Si(100)-(2×1), with one H on each dimer atom, etch step (*Si)2(*SiH)SiF + F2(g) → (*Si)(*SiH)SiF2 + *SiF (F2 breaking the Si-Si back bond), 1.18 nm² cell / RPBE//r2SCAN+rVV10 (remark: not checked against measurements) / reaction energy (from the separated reactants to the product) -6.21 eV
SiH3(NMe2) adsorbed on Ge(100)-(2×1), with one H on each dimer atom, adsorbed as the whole molecule, 0.78 per square nanometre / rev-vdW-DF2//r2SCAN+rVV10 (remark: not checked against measurements) / adsorption energy (negative if bound) -0.33 eV
a free-standing (010) film of 8 cation layers cut from polar orthorhombic (Pca21) Hf0.5Zr0.5O2, polar axis c, Hf and Zr in alternate planes, bare / r2SCAN+rVV10 (remark: not checked against measurements; the k-mesh can miss a band edge) / electron affinity (from the bulk band edge, mean of both faces) 3.11 eV
dissociative electron attachment to gas-phase IrF2Cl2 yielding Cl⁻ and IrF2Cl / B2GP-PLYP-D3(BJ)//ωB97X-D3(BJ) (remark: not checked against measurements) / thermochemical threshold energy at 0 K -0.97 eV
dissociative attachment process e + ZrClBr → Cl + ZrBr⁻ in the gas phase / B2GP-PLYP-D3(BJ)//ωB97X-D3(BJ) (remark: not checked against measurements; spin-contaminated) / thermochemical threshold energy at 0 K 4.30 eV
SiGe (F-43m) with Tl on 6.25% of the Ge sites (1.5×10²¹ cm⁻³), ordered alloy, periodic array of neutral dopants, at the undoped r2SCAN lattice, no spin-orbit coupling / TASK on r2SCAN geometries (remark: not checked against measurements) / dopant scattering potential for holes (rms matrix element times cell volume, between states 0.80 Å⁻¹ apart and 0.36 eV from the band edge) 170 eV Å³
reaction Al(CH3CH(CH2)CH3)3(g) + Ni(PF3)4(g) → NiAl(s) + 3 CH3C(CH2)CH3(g) + 4 PF3(g) + 3/2 H2(g) / optB88-vdW//rev-vdW-DF2 (remark: this method missed its lab check, putting depositions too far uphill) / electronic reaction energy 2.81 eV / reaction free energy with each gas at 1 bar (200 °C) -2.57 eV / reaction free energy with each gas at 1 bar (300 °C) -3.55 eV / reaction free energy with each gas at 1 bar (400 °C) -4.52 eV
InP (space group F-43m) doped with 6.1×10²⁰ cm⁻³ Cd occupying 3.12% of the In sublattice, neutral dopants in a periodic supercell, lattice constants fixed at the undoped r2SCAN+rVV10 values, without SOC / HSE06 on r2SCAN geometries (remark: not checked against measurements) / Fermi level below the valence band edge (undoped host with as many holes in jellium) 0.185 eV
aqueous cleavage of the Si-Si bond of SiH(OH)-SiH2 in the ring SiH(OH)(SiH2)3 (a cluster model of amorphous silicon) by HF, 3 extra explicit H2O, [etchant] = 1 M, associative pathway / ωB97M-V/C-PCM//B3LYP-D4 (remark: this method missed its lab check) / Gibbs energy barrier at 25 °C (largest rise from the reactants or any minimum reached first) 61.0 kJ/mol / log10 of the Eyring rate per bond in s⁻¹ (25 °C, 1 mol/L of etchant) 2.1
tetragonal (P42/nmc) Hf0.5Zr0.5O2 with Al on 6.25% of the cation sites and Ta on 6.25% of the cation sites, stress-free, one quasi-random Hf14Zr14Al2Ta2O64 cell / DFT (PBEsol) (remark: the same calculation in r2SCAN+rVV10 missed its lab check; the tetragonal cell is distorted, and is tetragonal only on average; functionals disagree widely) / mean static permittivity (at fixed strain) 27.1 / lowest principal static permittivity (at fixed strain) 17.8 / middle principal static permittivity (at fixed strain) 30.1 / highest principal static permittivity (at fixed strain) 33.4
dissociative ionization of gaseous VO(NH2)3 to VO(NH2)2⁺ + NH2 + 2e⁻ by electron impact / r2SCAN-D4//ωB97X-D3(BJ) (remark: not checked against measurements) / thermochemical threshold energy at 0 K 10.85 eV
α-PbO2-type TiO2 supercell (16 formula units) containing 2 Dy on the Ti sublattice and 1 oxygen vacancy, most stable arrangement identified, cell fully relaxed at 0 GPa / r2SCAN+rVV10 (remark: this method missed its lab check; the rutile cell is partly reconstructed; the rutile cell can't hold a distortion that may lower it; the α-PbO2-type cell is partly reconstructed; these methods wrongly put other TiO2 phases below rutile; the α-PbO2-type cell's phonons weren't tested) / energy relative to the rutile phase -61.5 meV per formula unit
amorphous SiO2 surface at a coverage of 4.1 OH per nm², Si atom (in a molecule with no bond to the surface; bonded to N and 3 C) of intact adsorbed SiMe3(NEt2), θ = 0.69 nm⁻² / r2SCAN+rVV10 (remark: one small patch, and a learned potential made the glass; the surface is metastable, as it has a lower form; at best metastable, as a reacted form is lower) / bond length Si-N 1.79 Å / shortest bond length Si-C 1.86 Å / longest bond length Si-C 1.87 Å / height above the adsorbate-free surface's top heavy atom 0.7 Å
amorphous In-Ga-Zn-O (In:Ga:Zn = 1:1:2), O atom (bonded to 1 In, 1 Ga and 2 Zn at 1.98 to 2.21 Å), quenched structure 2, no defects / r2SCAN with semicore states (remark: such values missed their lab check; a learned potential made the glass) / quadrupole coupling C_Q of ¹⁷O 1.70 MHz
aqueous conversion of [MoF3(OH)3]²⁻ (octahedral, triplet) to [MoOF3(OH)]²⁻ (trigonal bipyramidal, singlet), H₂O(l) used to balance the equation / r2SCAN-D4/SMD//B3LYP-D4 with no outer waters (remark: not checked against measurements; a species may have a lower form) / standard Gibbs energy change at 25 °C 72.2 kJ/mol
Ca2MgPt2 (space group Immm) / DFT (PBEsol) (remark: not checked against measurements) / Fermi surface area summed over both spins 21.0 Å⁻² / mean Fermi velocity 7.17 ×10⁵ m/s / density of states at the Fermi level 0.435 states/(eV atom)